DFT results

Calculations on FeNiIr2 [I4/mmm] with DFT-r2SCAN yield a mean ε2 over 800–2500 nm (interband only, no Drude term) of 90.
Calculations on Ta2Pd9Sn [No. 123] with DFT-r2SCAN yield a mean ε2 over 800–2500 nm (interband only, no Drude term) of 32.
Calculations on ScPd6Ga2 [No. 12] with DFT-r2SCAN yield a mean ε2 over 800–2500 nm (interband only, no Drude term) of 33.
Calculations on La3Rh3Ga [No. 63] with DFT-r2SCAN yield a mean ε2 over 800–2500 nm (interband only, no Drude term) of 42.